{"compound": "ScMoC2", "space_group": "P63/mmc", "method": "PET-MAD-S 1.6 (machine-learned potential)", "bulk modulus B_0 [GPa]": 245}
{"compound": "CrCo3", "system": "(0001) film, about 8 Å thick, with Ir for the outermost Co", "method": "PBEsol", "average nearest-neighbor distance ⟨d_NN⟩ [Å]": 2.422, "thickness between the outermost atoms [Å]": 6.118, "distance from a substituent to the closest unsubstituted atom of the slab [Å]": 2.454}